Crystal	Space group	Theory	Bulk modulus B0 [GPa]
Ru₃Ni	Imm2, No. 44	PBEsol	314